Simulation summary

* monoclinic hafnium oxide, rhodium-for-hafnium substitution (Rh_{Hf}), charge +1, spin 1, about C1 symmetry, nucleus: Hf with 7 O at 2.02 to 2.30 Å, 3.45 Å from the atom with the most spin: DD-PBE0 on HSE06 geometries (remark: hardly checked against measurements for such a metal; the isotropic part lacks core polarization) ¹⁷⁷Hf Fermi contact hyperfine interaction 4.26 MHz, dipolar ¹⁷⁷Hf hyperfine coupling constant T (A∥ = a_iso + 2T) 0.58 MHz